RbLiTeCl6 in P312, neutral Kr interstitial, 27-atom cell | DD-r²SCANH | calculated largest energy gap near the Fermi level: 5.200 eV | calculated HOMO-LUMO energy gap ΔE_HL: 5.200 eV
intermetallic TiAuAl(110) surface in #107, 8.3 Å thick layer | WC (remark: doubtful: it includes the strain energy of another functional's geometry) | surface energy per unit area: 1.6 J/m^2
CoNi2Cu in R-3m, (11-20) surface, 3.7 Å film | BEEF-vdW (remark: doubtful: it includes the strain energy of another functional's geometry) | surface energy per unit area: 2.1 J/m^2
BaRuPtO6 (barium ruthenium platinum oxide) in #149, (11-20) surface, 5.3 Å thick layer | PBEsol | ionization energy: 5.7 eV